Calculations on rocksalt nickelous oxide with rVV10 (remark: not the ground state) yield a net magnetic moment μ of 0.92 μB/atom.

With CAM-B3LYP, we obtain for Cd3Mn2SeTe4 [I-4m2, No. 119] (remark: not the ground state) a calculated band gap E_g of 3.90 eV.

With rMS-RPBEl, we obtain for Cu2GaAlSe4 [I-42m] a m_e* of 0.08 m_0.

With DFT (PBEsol), we obtain for CsMgAuSeS [C2/m, No. 12] a shear sound speed (polycrystalline) of 1.247 km s⁻¹ and a Debye temperature derived from elastic moduli of 137.7 K.

With MS-PBEl, we obtain for RbHgBiBr6 [P312, No. 149] a m_e* of 1.14 m_0.

Calculations on Ti3Mo [P4/nmm, No. 129] with DFT-LDA yield a volume per atom of 15.6 A^3/atom.

With MS1, we obtain for NiY2GeO6 [R-3, No. 148] a volume per atom of 11.0 A^3/atom.

Calculations on ordered BaSe0.5S0.5 [P4/mmm, No. 123] with revPBE0 yield a calculated band gap E_g of 3.75 eV.